DFT results

At the rev-vdW-DF2 level, a neutral tellurium interstitial (Teᵢ) in Sn₂Hf₃Se₅Te₅ in P1 (simulation box of 30 atoms) shows a density of states within about 0.4 eV of the Fermi level of 0.302 states/eV per atom.
According to r²SCAN, a EuMg₂(101̄0) slab in P6₃/mmc (16.2 Å thin film) has a net magnetic moment of 2.55 μB per atom.